Calculated properties

Calculations on FeTcF7 (P-1) with r2SCAN+U yield a largest atomic moment of 4.07 μB, a magnetisation of 0.00 T and a lead of parallel spins over the best other order of -84.2 meV per magnetic atom. With r2SCAN meta-GGA, we obtain for ScNbGe (Pnma) (remark: the magnetic order is undecided) a largest atomic moment of 0.18 μB, a magnetisation of 0.12 T, a size of the spin polarisation at Fermi level of 13 % and a lead of parallel spins over the best other order of 3 meV per magnetic atom. Calculations on CaCo4O5 (Cmc21) with r2SCAN+U yield a largest atomic moment of 2.47 μB, a magnetisation of 0.00 T and a lead of parallel spins over the best other order of -39.2 meV per magnetic atom. Calculations on RbMn2P2 (I4/mmm) with r2SCAN meta-GGA yield a largest atomic moment of 3.48 μB, a magnetisation of 0.00 T, a size of the spin polarisation at Fermi level of 0.0 % and a lead of parallel spins over the best other order of -278 meV per magnetic atom. With r2SCAN meta-GGA, we obtain for Ag2F3 (Pnma) a largest atomic moment of 0.49 μB, a magnetisation of 0.00 T and a lead of parallel spins over the best other order of -33 meV per magnetic atom. With r2SCAN+rVV10, we obtain for Cs3Al2Cr4F21 (Cmcm) a largest atomic moment of 2.36 μB, a magnetisation of 0.00 T and a lead of parallel spins over the best other order of -18 meV per magnetic atom. Measurements on MnCoSi (TiNiSi type, Pnma) find an ordered moment of 3 μB (for Mn, approximate). Calculations on MnCoSi (P-62m) with r2SCAN meta-GGA yield a largest atomic moment of 3.25 μB, a magnetisation of 1.40 T, a size of the spin polarisation at Fermi level of 62 % and a lead of parallel spins over the best other order of 161 meV per magnetic atom. Calculations on CuCoF6 (P21/c) with r2SCAN+U yield a largest atomic moment of 3.08 μB, a magnetisation of 0.00 T and a lead of parallel spins over the best other order of -145 meV per magnetic atom.